Compound; Case; Theory; Result
gaseous Bi(NH2)⁻; doublet, anion of: amidobismuth; ωB97X-D3(BJ); Bi-N distance 2.208 Å
gaseous Bi(NMe2)2; -; PBE0-D3(BJ); "Bi-N distance (centre to ligand) 2.128 Å; intrinsic atomic orbital charge on the central Bi 0.65 e; Bader charge on the central Bi 0.93 e"